First-principles data

r²SCAN+rVV10 gives R-3m PdCoO2(01-12) on I4/mcm Hf2Ge(211) a work per unit area to separate the interface into two free surfaces of 3.55 J/m2, a smallest cross-interface atomic separation of 2.03 angstrom and a work function of the film minus that of the substrate of 0.741 eV. r²SCAN+rVV10 gives Ibam Ba2ZnAs2(010) on P42/nmc HfO2(101) a work per unit area to separate the interface into two free surfaces of 0.852 J/m2, a smallest cross-interface atomic separation of 2.75 angstrom and an interfacial dipole energy of -1.82 eV. r²SCAN+rVV10 predicts that InGaO$_3$(10$\bar{1}$2) (P6$_3$/mmc) on top of ZrSe$_2$(0001) (P$\bar{3}$m1), lattice match 2 has a work per unit area to separate the interface into two free surfaces of 0.355 J/m2, a smallest cross-interface atomic separation of 2.12 angstrom and an interfacial dipole energy of 0.239 eV. r²SCAN+rVV10 gives InGaP$_2$(001) (P$\bar{4}$m2) [zincblende (100)] on top of Sr$_2$Si(001) (Pnma) a work per unit area to separate the interface into two free surfaces of 1.39 J/m2, a smallest cross-interface atomic separation of 2.38 angstrom and an interfacial dipole energy of 2.13 eV. r²SCAN+rVV10 predicts that WC(10$\bar{1}$0) (P$\bar{6}$m2) on top of LiC(101) (Immm), lattice match 3 (remark: this method failed a lab check: work of separation) has a work per unit area to separate the interface into two free surfaces of 0.391 J/m2. r²SCAN+rVV10 gives SnS$_2$(0001) (P$\bar{3}$m1) on top of InSe(0001) (P6$_3$/mmc) a work per unit area to separate the interface into two free surfaces of 0.218 J/m2, a smallest cross-interface atomic separation of 3.54 angstrom and an interfacial dipole energy of -0.0346 eV. r²SCAN+rVV10 gives PrSF(001) (P4/nmm) on top of RbHoS$_2$(11$\bar{2}$0) (R$\bar{3}$m), lattice match 2 a work per unit area to separate the interface into two free surfaces of 0.576 J/m2, a smallest cross-interface atomic separation of 2.77 angstrom and an interfacial dipole energy of 1.24 eV. r²SCAN+rVV10 predicts that TiN(100) (Fm$\bar{3}$m) on top of NaF(100) (Fm$\bar{3}$m) (remark: this method failed a lab check: work of separation) has a work per unit area to separate the interface into two free surfaces of 0.363 J/m2. r²SCAN+rVV10 gives Mg(10$\bar{1}$0) (P6$_3$/mmc) on top of VB(010) (Cmcm) a work per unit area to separate the interface into two free surfaces of 2.83 J/m2, a smallest cross-interface atomic separation of 2.48 angstrom and a work function of the film minus that of the substrate of -0.329 eV. r²SCAN+rVV10 gives R-3m LiCoO2(10-14) on P-4m2 AlInP2(001) [zincblende (100)] a work per unit area to separate the interface into two free surfaces of 1.00 J/m2, a smallest cross-interface atomic separation of 2.16 angstrom and an interfacial dipole energy of -0.222 eV. r²SCAN+rVV10 gives ZnTe(110) (F$\bar{4}$3m) on top of Si$_2$CN$_4$(100) (Aea2) a work per unit area to separate the interface into two free surfaces of 0.485 J/m2, a smallest cross-interface atomic separation of 1.94 angstrom and an interfacial dipole energy of -1.14 eV. r²SCAN+rVV10 gives Al(111) (Fm$\bar{3}$m) on top of Ti$_2$AlC(0001) (P6$_3$/mmc), lattice match 2 a work per unit area to separate the interface into two free surfaces of 3.70 J/m2, a smallest cross-interface atomic separation of 2.65 angstrom and a work function of the film minus that of the substrate of -0.778 eV.